Calculated properties

We ran RPBE//rev-vdW-DF2 on the step HCOOH* → HCOO* + H* on TMM-precovered Ru(10-15) (2.2 TMM/nm²) (1.35 nm² cell, tmm: trimethylenemethane) (remark: the layer has a lower arrangement that the search missed; the barrier may be too high, as the path starts above the reactants' lowest state; counts from the reactant's rearranged layer; the top may be too high, as its layer is in a higher form than the reactant's; the search may have missed a lower arrangement of the layer; any barrier to entering the layer is left out) and found that its transition-state energy referenced to the vapour-phase reactant is 0.05 eV.